{"formula": "amorphous SiO2 bearing 4.1 OH groups per square nanometer", "case": "C atom (in C3H9OSi; bonded to 2 H, O and C) of the adsorbed product of the step O-H* + SiHMe(OEt)2 → O-SiHMe(OEt)* + EtOH, coverage 0.69 per nm²", "xc": "PBEsol ΔSCF on r²SCAN+rVV10 geometries", "remark": "its lab check passed, but had no case like this; one small patch, and a learned potential made the glass; the surface is metastable, as it has a lower form; the product may have lower forms", "C 1s core-level binding energy (CLBE, from the surface's pre-adsorption vacuum level, aligned to one measured peak) [eV]": 292.07}